Calculated properties

formula	theory	net charge of the adsorbed species by Bader analysis [e]	ΔΦ$_{ads}$ at an area of 1.07 nm² per adsorbate [eV]	highest harmonic vibrational frequency of the adsorbate [cm⁻¹]
cyclo[C(CH$_2$CH$_3$)(O)CCCHCH]* on Rh(211)	rev-vdW-DF2	-0.82	-0.51	3055